Simulation summary

hexagonal boron nitride, (B_N + C_N) complex, -1 charge state, lattice parameters fixed at experimental values | r2SCAN (remark: such values missed their lab check, which had only other elements) | initial-state ΔBE(B 1s) vs. defect-free crystal (single atom at r = 1.0 Å from defect center) -3.14 eV | initial-state ΔBE(B 1s) vs. defect-free crystal (single atom at r = 1.2 Å from defect center) -4.52 eV | initial-state ΔBE(B 1s) vs. defect-free crystal (single atom at r = 1.9 Å from defect center) -2.03 eV | initial-state ΔBE(B 1s) vs. defect-free crystal (single atom at r = 2.0 Å from defect center) -2.84 eV | initial-state ΔBE(B 1s) vs. defect-free crystal (single atom at r = 2.6 Å from defect center) -1.85 eV | initial-state ΔBE(B 1s) vs. defect-free crystal (single atom at r = 2.7 Å from defect center) -2.02 eV